First-principles data

PBEsol on r²SCAN geometries run on H-passivated Si(110) (one H per top-layer Si) after substitution of F for H at 2.4 nm⁻², recoil ejection of F from the surface, T = 0 K, cell area A = 1.25 nm², outward recoil ⊥ surface, outermost F bound to 1 surface Si (remark: the same calculation in r2SCAN missed its lab check on differences between elements' cohesive energies) finished: frozen-geometry removal energy E_rem of neutral F = 6.16 eV
RPBE on r²SCAN geometries run on NH2,H-passivated AlN(10-10) (1 NH2 per outermost Al, 1 H per outermost N), recoil ejection of NH from the surface, COM kick to NH along the outward normal, 3 N-Al bonds to slab, group's N at depth 2.61 Å from topmost atom, A_cell = 0.93 nm², T = 0 K (remark: not checked against measurements) finished: energy to remove a neutral NH fragment to infinity without any relaxation = 7.03 eV
PBEsol on r²SCAN geometries run on α-quartz SiO2(0001), bare surface closed by siloxane (Si–O–Si) bridges, with HCl added at 3.5 per nm², recoil ejection of OH from the surface, surface-normal impulse toward the vacuum on all of OH, linked to the slab by 1 O–Si bond, its O located 0.72 Å below the uppermost atom, 1.44 nm² cell at 0 K (remark: not checked against measurements) finished: energy to remove a neutral OH fragment to infinity without any relaxation = 6.22 eV
DFT-r2SCAN run on initially clean Ge(100)-p(2×2) (asymmetric dimers) with 18.8 O/nm² added, recoil ejection of GeO from the surface, GeO with its shared ligands kicked outward normal to the surface, its Ge bonded to 3 surface O atoms and its O atoms making 1 bonds to surface Ge, Ge 1.11 Å under the uppermost atom, 1.28 nm², 0 K (remark: this method missed its lab check on differences between elements' cohesive energies) finished: energy to remove a neutral GeO fragment to infinity without any relaxation = 11.24 eV
HSE06 on r²SCAN geometries run on HfO2(-111) (monoclinic, clean surface), recoil ejection of Hf from the surface, 1.31 nm² cell at 0 K, Hf with 6 Hf-O bonds to the surface lying 0.91 Å below the highest atom, kick at 25° from the outward normal and a random open azimuth (remark: not checked against measurements) finished: frozen-geometry removal energy E_rem of neutral Hf = 24.69 eV
DFT-r2SCAN run on reconstructed amorphous InGaZnO4 with OH, plus 5.2 HCl per nm², recoil ejection of ZnCl from the surface, ZnCl pushed outward along the surface normal as a whole, 1 Zn-O and 2 Zn-Cl bonds to the substrate, Zn 1.47 Å under the highest atom, 1.16 nm² surface cell, 0 K (remark: not checked against measurements; a learned potential made the glass) finished: energy to remove a neutral ZnCl fragment to infinity without any relaxation = 6.12 eV
DFT-r2SCAN run on initially bare Mo(100), then modified (added N: 15.2 per nm²), recoil ejection of N from the surface, kick along the outward normal to the N atom, which has 3 N-Mo bonds to the surface and is outermost, 0.79 nm² cell at 0 K (remark: this method missed its lab check on differences between elements' cohesive energies) finished: frozen-geometry removal energy E_rem of neutral N = 7.80 eV
DFT-r2SCAN run on O/Al(110) at a coverage of 6.7 atoms/nm², recoil ejection of Al from the surface, kick along the outward normal to Al, 7 Al-Al and 4 Al-O bonds to the surface, 1.75 Å below the highest atom, 0.90 nm² cell at 0 K (remark: this method missed its lab check on differences between elements' cohesive energies) finished: frozen-geometry removal energy E_rem of neutral Al = 9.01 eV